First-principles data

We ran r²SCAN+U on Er2Mo2O7 (space group I41/a) and found that its average linear thermal expansion coefficient at 300 K from r2SCAN+U in the full quasi-harmonic approximation is 10.9 ppm/K and its fraction of the positive contribution to thermal expansion canceled by modes with negative Grüneisen parameters at 300 K (r2SCAN+U) is 0.00 %.